DFT results

crystal; space group; case; method; remark; result
α-cristobalite SiO2(101) with 4.9 single silanols per nm²; -; "C atom (in C8H17N2Ni; bonded to 3 H and C; 3.1 Å above the adsorbate-free surface's top heavy atom; one of 4 alike) of the adsorbed product of the step O-H* + Ni(iPr-amd)2 → O-Ni(iPr-amd)* + HiPr-amd (iPr-amd = N,N'-diisopropylacetamidinato), coverage 0.61 per nm²"; r²SCAN ΔSCF on r²SCAN+rVV10 geometries; "not checked against measurements; the product may have lower forms"; "carbon 1s core-electron binding energy shift (ΔCEBE) from C bonded to 4 H in gaseous CH4 -0.10 eV; C 1s initial-state shift vs. C bound to 4 H in CH4(g) 1.18 eV; electronic relaxation part of the carbon 1s XPS shift, referenced to C attached to 4 H in CH4 vapour -1.28 eV"
pristine Cu(111); -; "C atom (bonded to 3 H and N; one of 8 alike) of intact adsorbed Zr(NMe2)4, at a coverage of 0.67/nm²"; RPBE ΔSCF on r²SCAN+rVV10 geometries; not checked against measurements; core-level C 1s binding-energy shift (relative to C bonded to 3 H and N in gaseous Zr(NMe2)4, a mean over 8 such atoms, after adding the adsorbate-free surface's work function) -0.65 eV
bare Mo(110); -; "C atom (in C2H6NSi; bonded to 3 H and N; one of 2 alike) of reacted SiH3(NMe2) (split into C2H6NSi (on Mo) and 3 × H (on Mo)), coverage 0.89 per nm²"; r²SCAN ΔSCF on r²SCAN+rVV10 geometries; "not checked against measurements; other products may be lower; the hole is probably overscreened in this small cell; a charge-transfer final state, so the main line may lie higher"; "core-level C 1s binding-energy shift (relative to C bonded to 3 H and N in gaseous SiH3(NMe2), after adding the adsorbate-free surface's work function) -1.11 eV; final-state (screening) part of the C 1s shift (relative to C bonded to 3 H and N in gaseous SiH3(NMe2), after adding the adsorbate-free surface's work function) -1.80 eV"
hydroxylated m-ZrO2(-111) at a bridging OH coverage of 4.5 nm⁻²; -; "C atom (bonded to 3 H and C; one of 4 alike) of intact adsorbed Hf(NEtMe)4, at a coverage of 0.75/nm²"; HSE06 ΔSCF on r²SCAN+rVV10 geometries; "not checked against measurements; at best metastable, as a reacted form is lower; a bond of the surface opens"; C 1s BE shift referenced to C attached to 3 H and one C in TEMAHf vapor -0.73 eV
β-Si3N4(0001) with 6.0 NH2 and 6.0 NH per nm²; -; "C atom (in C6H14O3V; bonded to H, O and 2 C; one of 2 alike) of the adsorbed product of the step N-H* + VO(OiPr)3 → N-VO(OiPr)2* + iPrOH, coverage 0.67 per nm²"; r²SCAN ΔSCF on r²SCAN+rVV10 geometries; "not checked against measurements; the product may have lower forms"; "core-level C 1s binding-energy shift (relative to C bonded to H, O and 2 C in gaseous VO(OiPr)3) -1.23 eV; initial-state part of the C 1s shift (relative to C bonded to H, O and 2 C in gaseous VO(OiPr)3) -0.37 eV; final-state (screening) part of the C 1s shift (relative to C bonded to H, O and 2 C in gaseous VO(OiPr)3) -0.86 eV"
SiO2/4H-SiC stack with (0001) and (000-1) interfaces (model 4); -; "C atom (bonded to 1 P at 1.80 Å and 3 Si at 1.90 to 1.94 Å; bonded to the added P; 1.3 Å into the 4H-SiC from the interface at the Si face (0001) of 4H-SiC) at a C dangling bond (backed by three C, a C on a Si site of the top layer) with P in place of the C (charge +1; spin moment 1 μB; 0.8 Å into the 4H-SiC from the interface at the Si face (0001) of 4H-SiC) in a stack"; HSE06 ΔSCF; "atoms' shifts narrowly missed their lab check; one small model of the interface; the mean of any spin-split line"; C 1s binding energy shift with respect to the same atom without the defect 0.73 eV
monoclinic HfO2; P21/c; C on O's site next to interstitial Li, charge -1, on the O site with 4 Hf at 2.14 to 2.25 Å, atom: C with 1 Li at 2.13 Å, 4 Hf at 2.13 to 2.18 Å and 3 O at 2.67 to 2.73 Å, part of the defect; PBEsol ΔSCF on r²SCAN geometries; such values missed their lab check; C 1s XPS chemical shift vs. interstitial C (q = +4) -11.26 eV
hydroxylated α-Al2O3 (0001) facet with bridge-bonded OH at a surface concentration of 15.3/nm²; -; "C atom (in C4H10AlO2; bonded to 3 H and O) of the adsorbed product of the step O-AlMe(OiPr)* + H2O2 → O-Al(OMe)(OiPr)* + H2O (earlier: AlMe2(OiPr) monomer binds at O-H and loses Me as CH4), at a coverage of 0.73/nm²"; PBEsol ΔSCF on r²SCAN+rVV10 geometries; "not checked against measurements; the product may have lower forms"; C 1s XPS chemical shift vs. gas-phase DMAI (its C bonded to 3 H and Al) 0.50 eV